First-principles data

With LDA, we obtain for Mn substituting for Bi (site 3 of 3) in Bi3SbSe2Te4 (space group Cm) (1 in 9) (remark: doubtful) a total magnetic moment per cell of 4 μ_B.
Calculations on a neutral V(Sb) center in ordered InAs₀.₅Sb₀.₅ (space group P4̄m2) (cell size N_atoms = 32) with HSE06 yield a total magnetic moment per cell of 1 μ_B and a maximum site-projected spin moment of 0.043 μ_B.
With PBE, we obtain for a neutral V(Mn) center in HgMnO₃ (space group Pm3̄m) (cell size N_atoms = 40) a total magnetic moment per cell of 17.26 μ_B and a maximum site-projected spin moment of 2.462 μ_B.
With PBEsol, we obtain for a neutral Ga vacancy (site 2 of 3) in InGa6AlN8 (space group P-42m) (32-atom cell) a total magnetic moment per cell of 1 μ_B and a maximum site-projected spin moment of 0.228 μ_B.
Calculations on a neutral Sb vacancy (next to 1 Ga and 3 In) in InGaPSb (space group R3m) (32-atom cell) with PBEsol (remark: doubtful) yield a total magnetic moment per cell of 0.332 μ_B and a maximum site-projected spin moment of 0.020 μ_B.
Calculations on a C(O) center (next to 3 Mn) in Mn₃BiO₈ (space group R3̄m) (1 of 16 replaced) with BLYP (remark: doubtful: the moment doesn't fit the electron count, so bands are partly filled on this k-mesh) yield a total magnetic moment per cell of 14.21 μ_B and a maximum site-projected spin moment of 2.577 μ_B.
With LDA, we obtain for an As(Se) center in Hf₃S₄Se₂ (space group P3̄m1) (1 of 8 replaced) (remark: doubtful) a total magnetic moment per cell of 0.423 μ_B and a maximum site-projected spin moment of 0.171 μ_B.
Calculations on a Sn(Pb) center (site 2 of 2) in Ni₃Pb₂S₂ (space group R3̄m) (-1.5% biaxial strain in the (0001) plane, 1/8 doping) with PBE (remark: doubtful: the moment doesn't fit the electron count, so bands are partly filled on this k-mesh) yield a total magnetic moment per cell of 0.701 μ_B and a maximum site-projected spin moment of 0.053 μ_B.
With r2SCAN, we obtain for a Bi(Si) center in orthorhombic ZnSiN₂ (1 of 8 replaced) a total magnetic moment per cell of 1 μ_B and a maximum site-projected spin moment of 0.206 μ_B.
Calculations on a neutral Al(Co) center in cobalt blue (CoAl₂O₄) (cell size N_atoms = 56) with r2SCAN (remark: doubtful: the moment doesn't fit the electron count, so bands are partly filled on this k-mesh) yield a total magnetic moment per cell of 3.039 μ_B and a maximum site-projected spin moment of 2.346 μ_B.
Calculations on a Cd(In) center (site 2 of 3) in ordered In₀.₇₅Ga₀.₂₅Te (space group P3m1) (16.7% Cd-doped) with PBE+D3(BJ) (remark: doubtful) yield a total magnetic moment per cell of 0.098 μ_B and a maximum site-projected spin moment of 0.048 μ_B.
With PBE+D3(BJ), we obtain for S substituting for N (site 2 of 2) in beta-Si3N4 (space group P63/m) (1 in 16) (remark: doubtful) a total magnetic moment per cell of 0.161 μ_B and a maximum site-projected spin moment of 0.011 μ_B.